Simulation summary

Lu2GeTe (I-42d) / DFT-HSE06 / lattice parameter along the a axis 6.587 Å / cell length c 13.34 Å / theoretical density 6.316 g/cc / ⟨d$_{NN}$⟩ 2.797 Å / mean nearest-neighbour (NN) distance of germanium for a coordination number of 4 2.723 Å
HfO$_7$Si$_2$V (C2), substitutional selenium on the oxygen site (Se$_\text{O}$) (site 1 of 4), 1 in 21 / DFT-r2SCAN / lattice parameter along the a axis 6.599 Å / b-axis length 8.550 Å / cell length c 4.765 Å / average bond length at the dopant site (2 nearest neighbors) 2.412 Å / change in cell volume per atom 2.776 %